Simulation summary

| formula | space group | case | theory | remark | surface energy per unit area [J/m²] | experimental value |
|---|---|---|---|---|---|---|
| Ba3Zn2P4(010) | C2/m, No. 12 | thickness t = 6.5 Å | r2SCAN+D3(BJ)-ATM | - | 0.91 | - |
| ZrIrPtZn | I-4m2 | (100) surface, 8.2 Å film | DFT (PBEsol) | - | 2.30 | - |
| Ag8As(100) | I4/mmm, No. 139 | thickness t = 4.3 Å | DFT (PBEsol) | - | 1.17 | - |
| Ba2ZnIn(110) | Fm-3m, No. 225 | thickness t = 11.6 Å | r2SCAN+SOC | - | 0.45 | - |
| Y3PTe2(10-10) | P-3m1, No. 164 | thickness t = 14.3 Å | HSE06 hybrid DFT | doubtful: it includes the strain energy of another functional's geometry | 1.05 | - |
| V2Sn(100) | I4/mmm, No. 139 | thickness t = 4.8 Å | DFT-LDA | doubtful: it includes the strain energy of another functional's geometry | 2.27 | - |
| KClF2(11-20) | R-3m, No. 166 | thickness t = 10.8 Å | DFT-LDA | doubtful: it includes the strain energy of another functional's geometry | 0.19 | - |
| Ta2Ru3Al(101) | P4/mmm, No. 123 | thickness t = 11.8 Å | PET-MAD-S 1.6 (machine-learned potential) | - | 3.04 | - |
| SrBiO3 | R-3 | (11-20) surface, 9.1 Å film | HSE06 hybrid DFT | - | 0.50 | - |
| ScCoGe(10-10) | P-62m, No. 189 | thickness t = 5.5 Å | r2SCAN meta-GGA | doubtful: the cells may be in different spin or electronic states, so their differences needn't come from the stated change | 1.94 | - |
| CaPtAs(11-20) | P-6m2, No. 187 | thickness t = 6.3 Å | r2SCAN+SOC | doubtful: it includes the strain energy of another functional's geometry | 1.10 | - |
| vanadium(111) | Fd-3m, No. 227 | thickness t = 9.9 Å | r2SCAN meta-GGA | - | 2.94 | V (bcc, Im-3m): mean surface energy 2.5 J/m² |
| beta-osmium tetraphosphide(001) | - | thickness t = 4.7 Å | DFT (PBEsol) | - | 1.77 | - |
| Sr2PdAuIn4(010) | Amm2, No. 38 | thickness t = 4.6 Å | MACE-MPA-0 (machine-learned potential) | - | 0.67 | - |
| Sr4PbS5(100) | I4/mmm, No. 139 | thickness t = 6.3 Å | DFT (PBEsol) | - | 0.92 | - |
| K2Sn3Te5 | C2/m | (100) surface, 20.4 Å film | HSE06 hybrid DFT | - | 0.09 | - |
| ZrCo2P2 | I4/mmm | (100) surface, 3.7 Å film | DFT-LDA | doubtful: it includes the strain energy of another functional's geometry | 2.37 | - |
| MnGaGe | I4/mmm | (001) surface, 17.2 Å film | r2SCAN meta-GGA | doubtful | 0.97 | - |
| Sr6GeN2(010) | C2/m, No. 12 | thickness t = 7.9 Å | r2SCAN+D3(BJ) | - | 0.55 | - |
| MgGa2SiAs4(100) | I-42m, No. 121 | thickness t = 5.8 Å | DFT (PBEsol) | - | 0.89 | - |
| Ca2PtAs2(001) | C2/m, No. 12 | thickness t = 9.6 Å | HSE06 hybrid DFT | doubtful: it includes the strain energy of another functional's geometry | 0.64 | - |
| TiNbMo(11-20) | P3m1, No. 156 | thickness t = 6.7 Å | HSE06 hybrid DFT | doubtful: it includes the strain energy of another functional's geometry | 2.52 | - |
| Pt6Ag5 | C2/m | (100) surface, 14.7 Å film | DFT (PBEsol) | - | 1.95 | - |
| HfFePtAl(110) | F-43m, No. 216 | thickness t = 6.6 Å | HSE06 hybrid DFT | doubtful: it includes the strain energy of another functional's geometry | 1.38 | - |